Compound  System  Method  Remark  Result
elementary step SiH3F* + * → SiH3* + F* on W(110)  -  harmonic transition-state theory on optB88-vdW//rev-vdW-DF2  the same calculation in rev-vdW-DF2 missed its lab check on barriers; it probably has a faster way to split  log10 of the forward rate constant in s⁻¹ at 200 °C 6.4; log10 of the forward rate constant in s⁻¹ at 300 °C 7.5; log10 of the forward rate constant in s⁻¹ at 400 °C 8.3; common logarithm of the rate constant of the back reaction in s⁻¹ per site, at 300 °C and unit coverages 9.5; common logarithm of the reaction probability per molecule striking the surface from the gas at 300 °C 0.0
C2H2(a) → 2 CH(a) over the Si/Ti-terminated Ti5Si3(0001) facet  -  harmonic transition-state theory on optB88-vdW//rev-vdW-DF2  the same calculation in rev-vdW-DF2 missed its lab check on barriers; the program warned about an electronic state; the saddle has no imaginary mode on a rigid slab; the barrier may be too low, as DFT didn't follow the whole path  log10 of the forward rate constant in s⁻¹ at 200 °C -4.7; log10 of the forward rate constant in s⁻¹ at 300 °C -1.5; log10 of the forward rate constant in s⁻¹ at 400 °C 0.8; common logarithm of the rate constant of the back reaction in s⁻¹ per site, at 300 °C and unit coverages 0.3
surface reaction CHCHCHCHCHO* + O* ⟶ CHCHCHCCHO* + OH* on the Cu(111) slab  -  harmonic transition-state theory on RPBE//rev-vdW-DF2  -  log10 of the forward rate constant in s⁻¹ at 200 °C, per site at unit coverages 6.5; log10 of the forward rate constant in s⁻¹ at 300 °C, per site at unit coverages 7.7; log10 of the forward rate constant in s⁻¹ at 400 °C, per site at unit coverages 8.5; common logarithm of the rate constant of the back reaction in s⁻¹ per site, at 300 °C and unit coverages 5.3
reaction cymene* + O* → cyclo[C(CH(CH2)(CH3))CHCHC(CH3)CHCH]* + OH* on Ru(10-15)  cymene: p-cymene  harmonic transition-state theory on RPBE//rev-vdW-DF2  -  log10 of the forward rate constant in s⁻¹ at 200 °C, per site at unit coverages -4.6; log10 of the forward rate constant in s⁻¹ at 300 °C, per site at unit coverages -1.6; log10 of the forward rate constant in s⁻¹ at 400 °C, per site at unit coverages 0.6; common logarithm of the rate constant of the back reaction in s⁻¹ per site, at 300 °C and unit coverages -2.8
the reaction Al(N(CH3)2)2F* → Al(N(CH3)2)F* + N(CH3)2* on Al/Co-terminated CoAl(110)  -  harmonic transition-state theory on RPBE//rev-vdW-DF2  the barrier may be far too high, as the path may not begin at the reactant's lowest pose  log10 of the forward rate constant in s⁻¹ at 200 °C 3.9; log10 of the forward rate constant in s⁻¹ at 300 °C 5.4; log10 of the forward rate constant in s⁻¹ at 400 °C 6.4; common logarithm of the rate constant of the back reaction in s⁻¹ per site, at 300 °C and unit coverages 5.9; common logarithm of the reaction probability per molecule striking the surface from the gas at 300 °C -5.6
dissociation step HF(a) → F(a) + H(a) on TiAl(110) (γ phase, Al termination)  -  harmonic transition-state theory on r²SCAN+rVV10//rev-vdW-DF2  the same calculation in rev-vdW-DF2 missed its lab check on barriers; the slab's lower magnetic state isn't used  log10 of the forward rate constant in s⁻¹ at 200 °C 10.8; log10 of the forward rate constant in s⁻¹ at 300 °C 10.9; log10 of the forward rate constant in s⁻¹ at 400 °C 10.9; common logarithm of the rate constant of the back reaction in s⁻¹ per site, at 300 °C and unit coverages -4.1; common logarithm of the reaction probability per molecule striking the surface from the gas at 300 °C -0.6
CHCHCHCC(a) → CHCHCH(a) + C2(a) at the Al-terminated RuAl(100) surface  -  harmonic transition-state theory on RPBE//rev-vdW-DF2  the barrier may be too low, as DFT didn't follow the whole path  log10 of the forward rate constant in s⁻¹ at 200 °C 1.6; log10 of the forward rate constant in s⁻¹ at 300 °C 3.7; log10 of the forward rate constant in s⁻¹ at 400 °C 5.2; common logarithm of the rate constant of the back reaction in s⁻¹ per site, at 300 °C and unit coverages 4.7
AlH(CH3)2Br(a) → AlH(CH3)Br(a) + CH3(a) at the Al-terminated Al3Ti(110) surface  -  harmonic transition-state theory on r²SCAN+rVV10//rev-vdW-DF2  the same calculation in rev-vdW-DF2 missed its lab check on barriers; the saddle is mainly another motion than the bond's breaking  log10 of the forward rate constant in s⁻¹ at 200 °C 9.7; log10 of the forward rate constant in s⁻¹ at 300 °C 10.2; log10 of the forward rate constant in s⁻¹ at 400 °C 10.6; common logarithm of the rate constant of the back reaction in s⁻¹ per site, at 300 °C and unit coverages 9.0
the reaction SiH4* + F* → SiH3* + HF* on Si-terminated Mo3Si(110)  -  harmonic transition-state theory on optB88-vdW//rev-vdW-DF2  the same calculation in rev-vdW-DF2 missed its lab check on barriers  log10 of the forward rate constant in s⁻¹ at 200 °C, per site at unit coverages -4.3; log10 of the forward rate constant in s⁻¹ at 300 °C, per site at unit coverages -1.3; log10 of the forward rate constant in s⁻¹ at 400 °C, per site at unit coverages 0.9; common logarithm of the rate constant of the back reaction in s⁻¹ per site, at 300 °C and unit coverages 8.6
(CH3)3CNH2* → (CH3)3CNH* + H* on the Al-terminated Al3Ta(110) surface  -  harmonic transition-state theory on optB88-vdW//rev-vdW-DF2  the same calculation in rev-vdW-DF2 missed its lab check on barriers  log10 of the forward rate constant in s⁻¹ at 200 °C 2.6; log10 of the forward rate constant in s⁻¹ at 300 °C 4.5; log10 of the forward rate constant in s⁻¹ at 400 °C 5.8; common logarithm of the rate constant of the back reaction in s⁻¹ per site, at 300 °C and unit coverages 1.8; common logarithm of the reaction probability per molecule striking the surface from the gas at 300 °C -2.6
decomposition of chemisorbed or physisorbed CH2CH to surface-bound C2H2 and H on Ni/Si-terminated NiSi(111)  -  harmonic transition-state theory on optB88-vdW//rev-vdW-DF2  the same calculation in rev-vdW-DF2 missed its lab check on barriers  log10 of the forward rate constant in s⁻¹ at 200 °C -0.2; log10 of the forward rate constant in s⁻¹ at 300 °C 2.2; log10 of the forward rate constant in s⁻¹ at 400 °C 3.8; common logarithm of the rate constant of the back reaction in s⁻¹ per site, at 300 °C and unit coverages 3.3
reaction MoCp(CO)2(NO)* + O* → MoCp(CO)(NO)* + CO2* on Mo(110)  -  harmonic transition-state theory on optB88-vdW//rev-vdW-DF2  the same calculation in rev-vdW-DF2 missed its lab check on barriers; only an estimate, as no saddle converged  log10 of the forward rate constant in s⁻¹ at 200 °C, per site at unit coverages -10.1; log10 of the forward rate constant in s⁻¹ at 300 °C, per site at unit coverages -6.0; log10 of the forward rate constant in s⁻¹ at 400 °C, per site at unit coverages -3.0; common logarithm of the rate constant of the back reaction in s⁻¹ per site, at 300 °C and unit coverages 6.4
cyclo[CCCH2CH2CCCH2CH2]* + O* → cyclo[CCCH2CH2CCCH2CH]* + OH* on Ir(211)  -  harmonic transition-state theory on optB88-vdW//rev-vdW-DF2  the same calculation in rev-vdW-DF2 missed its lab check on barriers  log10 of the forward rate constant in s⁻¹ at 200 °C, per site at unit coverages -3.0; log10 of the forward rate constant in s⁻¹ at 300 °C, per site at unit coverages -0.2; log10 of the forward rate constant in s⁻¹ at 400 °C, per site at unit coverages 1.8; common logarithm of the rate constant of the back reaction in s⁻¹ per site, at 300 °C and unit coverages -1.5
surface reaction CCCHO* + O* ⟶ CCCO* + OH* on the Rh(211) slab  -  harmonic transition-state theory on optB88-vdW//rev-vdW-DF2  the same calculation in rev-vdW-DF2 missed its lab check on barriers  log10 of the forward rate constant in s⁻¹ at 200 °C, per site at unit coverages 1.2; log10 of the forward rate constant in s⁻¹ at 300 °C, per site at unit coverages 3.3; log10 of the forward rate constant in s⁻¹ at 400 °C, per site at unit coverages 4.7; common logarithm of the rate constant of the back reaction in s⁻¹ per site, at 300 °C and unit coverages -1.7
reaction cyclo[CH2CH2CHCHCH]* → CpH* + H* on Si-terminated TiSi(210) (axes b < c < a)  -  harmonic transition-state theory on RPBE//rev-vdW-DF2  -  log10 of the forward rate constant in s⁻¹ at 200 °C 4.1; log10 of the forward rate constant in s⁻¹ at 300 °C 5.6; log10 of the forward rate constant in s⁻¹ at 400 °C 6.7; common logarithm of the rate constant of the back reaction in s⁻¹ per site, at 300 °C and unit coverages 9.2
chlorine transfer from adsorbed SiCl2N(C(CH3)(NCH3))(CH3) to the Si-terminated (011) face of IrSi (axis order b < a < c) to form SiClN(C(CH3)(NCH3))(CH3)* + Cl*  -  harmonic transition-state theory on optB88-vdW//rev-vdW-DF2  the same calculation in rev-vdW-DF2 missed its lab check on barriers  log10 of the forward rate constant in s⁻¹ at 200 °C 11.5; log10 of the forward rate constant in s⁻¹ at 300 °C 11.6; log10 of the forward rate constant in s⁻¹ at 400 °C 11.7; common logarithm of the rate constant of the back reaction in s⁻¹ per site, at 300 °C and unit coverages 5.6